Task: estimate the DFT-r2SCAN result for monoclinic MgNi2O2(BO3) (P2/m).
Answer: volume per atom 9.1 Å³/atom

Task: estimate the DFT-PBE result for KPbBiF6 (P-6).
Answer: volume per atom 15.8 Å³/atom